Al$_4$Pd$_3$Mn (space group P4/mmm) / r2SCAN+SOC / net spin moment 0.35 μ_B/atom
MnTlSbI$_6$ (space group P312), (11$\bar{2}$0) surface, 11.3 Å film / HISS / net spin moment 0.56 μ_B/atom
CeKSe$_4$ (space group P4/nbm) / PBEsol / net spin moment 0.16 μ_B/atom
Fe$_4$ScP$_2$ (space group P4$_2$/mnm) / PBEsol / net spin moment 0.35 μ_B/atom
Ni$_4$Pt$_4$Fe (space group I4/mmm) / PBEsol / net spin moment 0.77 μ_B/atom
RuTl$_2$Cl$_2$Br$_4$ (space group C2/m), (110) surface, 11.3 Å film / HISS / net spin moment 0.22 μ_B/atom
Cs2MnF2Cl4 (space group I4/mmm), (100) surface, 10.3 Å film / r2SCAN / net spin moment 0.33 μ_B/atom
Ni$_2$Co$_3$Fe$_2$, film with its surfaces parallel to the (100) planes, about 8 Å thick (on the ordered crystal's own axes), with Mn for the outermost Fe / HSE06 / net spin moment 2.10 μ_B/atom
Heusler SnNiRh$_2$, (110) surface, 6.5 Å film / optPBE-vdW / net spin moment 0.36 μ_B/atom
Cu$_2$MnGe (space group Cmcm) / LDA / net spin moment 0.76 μ_B/atom [experiment: Cu2MnGe (tetragonal): saturation moment per atom 0.71 μB (printed as average moment per Mn atom)]
Cr$_2$TeO$_6$ (space group P4$_2$/mnm) / r2SCAN+rVV10 / net spin moment 0.67 μ_B/atom
MnAsSe, (001) film, about 8 Å thick (on the ordered crystal's own axes), with Sb for the outermost As / PBEsol / net spin moment 0.64 μ_B/atom
MnAsSe$_4$ (space group C2/m), isolated sheet, 1 layer / r2SCAN+rVV10 / net spin moment 0.40 μ_B/atom
FePt3Ni4 (space group Immm), (010) surface, 3.7 Å film / HSE06 / net spin moment 1.11 μ_B/atom
In$_4$IrSc$_5$ (space group P4/mmm), (110) surface, 6.7 Å film / r2SCAN (remark: doubtful: a missing or small moment may come from starting with too little spin, or none) / net spin moment 0.03 μ_B/atom
FePtO$_2$, film with its surfaces parallel to the (11$\bar{2}$0) planes, about 8 Å thick (on the ordered crystal's own axes) / vdW-DF2 / net spin moment 0.43 μ_B/atom
Mn3Co (space group Fm-3m), (110) surface, 6.0 Å film / r2SCAN / net spin moment 3.34 μ_B/atom
FeTlO3 (space group R-3) / PBEsol+SOC (remark: not the ground state) / net spin moment 0.52 μ_B/atom
CrRbF$_6$ (space group R$\bar{3}$) / PBEsol / net spin moment 0.12 μ_B/atom
GaRhFeRu (space group F$\bar{4}$3m), (110) surface, 4.2 Å film / HSE06 / net spin moment 1.32 μ_B/atom
CoScCs$_2$Br$_6$ (space group P$\bar{3}$m1), (10$\bar{1}$0) surface, 13.1 Å film / r2SCAN / net spin moment 0.20 μ_B/atom
Co3Al (space group P-6m2), (11-20) surface, 3.8 Å film / r2SCAN / net spin moment 1.33 μ_B/atom
FeNi2, (001) film, about 9 Å thick, with Co for the outermost Fe / r2SCAN / net spin moment 1.35 μ_B/atom
HfV2O6 (space group C2/m), (110) surface, 9.7 Å film / HISS / net spin moment 0.22 μ_B/atom
VSCl (space group C2/m), isolated sheet, 1 layer / r2SCAN+D3(BJ) / net spin moment 0.67 μ_B/atom
CoAs$_2$O$_6$ (space group P$\bar{3}$1m), (10$\bar{1}$1) surface, 9.1 Å film / r2SCAN (remark: not the ground state) / net spin moment 0.33 μ_B/atom
Ni$_6$Fe (space group R$\bar{3}$), (10$\bar{1}$1) surface, 12.3 Å film / r2SCAN+rVV10 / net spin moment 1.06 μ_B/atom
double perovskite TiNd$_2$MgO$_6$ / BEEF-vdW / net spin moment 0.60 μ_B/atom
VAl$_2$O$_5$ (space group Cmcm) / r2SCAN-L / net spin moment 0.12 μ_B/atom
MnKSbI$_6$ (space group P312), (11$\bar{2}$0) surface, 3.8 Å film / r2SCAN+rVV10 / net spin moment 0.56 μ_B/atom
Co$_3$WTi$_2$Ge$_3$ (space group Amm2) / PBEsol / net spin moment 0.10 μ_B/atom
Ga$_4$CuCo$_5$ (space group P4/mmm) / PBEsol / net spin moment 0.06 μ_B/atom